| compound | space group | theory | result |
|---|---|---|---|
| Au1 Ta2 W1 | Ama2 | PBEsol | average volume per atom 17 Å3/atom |
| HfTi5V2N4 | Pm | BLYP | density of states within about 0.4 eV of the Fermi energy 0.604 states/eV per atom |